First-principles data

DFT (LDA) run on Co3Mo [I4/mmm] finished: net magnetic moment = 0.3 μB per atom
DFT (LDA) run on CuMgBa [P-6m2] finished: volume = 28 Å³ per atom
hybrid DFT (HSE06) run on CdBeSeTe [Pmm2], +1.5% biaxial strain in the (100) plane finished: calculated smallest direct gap = 1.589 eV, energy relative to the unstrained cell = 3.893 meV/atom, mean in-plane stress, positive in tension = 1.637 GPa
DFT (r2SCAN) run on SrBaSbI [R3m] finished: mean electron effective mass = 0.42 electron masses
HISS run on ZnAgAsO4 [I-4], +1.5% biaxial strain in the (001) plane, other dimensions held finished: calculated band gap = 3.8 eV
GW (G₀W₀@PBEsol) run on MgLi2C2O6 [R-3m] finished: calculated band gap = 6.6 eV
hybrid DFT (HSE06) run on Pt2YCa [C2] finished: density of states within about 0.4 eV of the Fermi level = 0.363 states/eV per atom
PET-OMAD-S (machine-learned potential) run on MoW4Ta3 [Pmm2] finished: lowest optical phonon at the zone centre (negative if imaginary) = 102.2 cm⁻¹
AM05 run on CaSr2BaSeS3 [Pm] finished: formation energy = -2.0 eV per atom
PET-OMat-S (machine-learned potential) run on RuPSe [P21/c], +1.5% biaxial strain in the (001) plane finished: energy relative to the unstrained cell = 8.720 meV/atom, mean in-plane stress, positive in tension = 5.363 GPa
SG4 run on SnIn2 [C2/m] (remark: doubtful) finished: density of states within about 0.2 eV of the Fermi level = 0.447 states/eV per atom
DFT-PBEsol run on MgNbI4 [R-3m], on the lattice of MgVI4 finished: density of states within about 0.2 eV of the Fermi level = 0.605 states/eV per atom
r²SCAN+rVV10 run on Sc2Ge [P4/nmm] finished: density of states within about 0.2 eV of the Fermi level = 0.608 states/eV per atom
MS-PBEl run on C16 NiZr2 [I4/mcm] finished: density of states within about 0.4 eV of the Fermi level = 1.111 states/eV per atom
DFT (r2SCAN) run on La2S3 [C2/c] (remark: without LO-TO splitting) finished: highest zone-center phonon frequency = 291 cm⁻¹
r²SCAN+D3(BJ) run on Pt2TaSe4STe [Cm] finished: calculated band gap = 0.0 eV